DFT results

compound; space group; case; functional; substitution energy E_sub [eV]
HfZrN2; P-1, No. 2; lead replacing zirconium (PbZr), 1 out of 8; DFT-PBE; 6.67